## Ru₂FeSn [Fm3̄m, no. 225], (110) slab, 8.7 Å thin film
PBEsol results
mean distance to the nearest neighbour: 2.565 Å
distance between the film's outermost nuclei: 7.079 Å
shortest distance between two atoms: 2.525 Å